Compound & Method & Shortest distance across [Å] & Interface dipole [eV] \\
\hline
Fm-3m CoSi2(110) on I-42d AgInTe2(110) & r²SCAN+rVV10 & 2.49 & 0.46 \\